At the r2SCAN level, Hg substituting for Ga (site 2 of 2) in Ga2Al3BN6 in R3 (1 in 8) shows a substitution energy E_sub of 5.49 eV. According to HSEsol, a gold dopant on an aluminum site (next to 6 Al and 6 Co) in Co2Al5 in P6_3/mmc, hexagonal (1 in 20) (remark: doubtful: the average over energy may be far from the value at the Fermi level itself, and can even change the other way) has a DOS near EF (about ±0.4 eV) of 0.235 states/eV per atom. According to PET-OMat-S (machine-learned potential), chalcopyrite silver aluminum selenide has a C44 of 22.34 GPa, a Poisson's ratio from the Hill-averaged bulk and shear moduli of 0.360, a polycrystalline longitudinal elastic wave velocity vl of 3.923 km/s, a polycrystalline transverse sound velocity of 1.835 km/s and an elastic-constant Debye temperature TD of 209.6 K. According to PBEsol, ZrTiGe in I4/mmm, tetragonal has a bulk modulus of 137 GPa. At the GAM level, the (101) surface plane of Ta3WRu2 in P4/mmm, tetragonal (12.0 Å film) (remark: doubtful: it includes the strain energy of another functional's geometry) shows a surface energy σ of 3.83 J/m2. At the rev-vdW-DF2 level, VTeI in P2_1/m, monoclinic (remark: without LO-TO splitting) shows a maximum zone-center phonon frequency (no LO-TO splitting) of 269 cm^-1. At the r2SCAN level, the (010) surface of Pd5Au in C2/m (12.4 Å film) shows a surface energy σ of 1.77 J/m2. Experiment gives bulk LiI (rock salt, Fm-3m) a band gap of 6.1 eV (mostly low-temperature values). According to HSE06, the (110) surface plane of rock-salt lithium iodide (6.3 Å film) has a computed Eg (direct) of 4.182 eV. When Fe3Sn (P63/mmc) is measured, a = 5.44, c = 4.36 Å (D0_19, oxygen-stabilised phase). At the r2SCAN level, hexagonal Fe3Sn shows a lattice parameter a of 5.483 Å and a unit-cell parameter c of 4.346 Å. According to HSE06, the (110) surface plane of NiAlP in F-43m, cubic (15.4 Å film) has a computed Eg of 0.00 eV. According to GW (G0W0@r²SCAN), a neutral Se vacancy (site 3 of 3) in PbCd5S3Se3 in Cm (36-atom cell) has a computed largest spacing between adjacent energy levels near the Fermi level of 1.857 eV and a computed E_LUMO − E_HOMO of 1.857 eV. According to LDA, Mg2Hg4S2TeSe3 in Cm (remark: doubtful: it includes the strain energy of another functional's geometry) has an energy of mixing ΔE_mix (reference states: MgHg2STe2 and MgHg2SSe2, both in space group P3m1) of -5.391 meV/atom. According to rSCAN, a vanadium dopant on a titanium site (site 1 of 4) in Ti4ZnAl11 in P4mm, tetragonal (25% V) has a DOS near EF (about ±0.4 eV) of 0.354 states/eV per atom. At the rev-vdW-DF2 level, Ta7Mo in P2/m, monoclinic shows a DOS near EF (about ±0.4 eV) of 1.216 states/eV per atom. At the HSE06 level, an indium dopant on a germanium site in natisite-type Na2TiGeO5 (1 in 4) (remark: doubtful: it includes the strain energy of another functional's geometry) shows a substitution energy E_sub of 4.49 eV. According to r²SCAN+rVV10, a tantalum dopant on a niobium site in ZrNbMn2 in Fm-3m, cubic (1 in 8) has a substitution energy E_sub of -0.22 eV.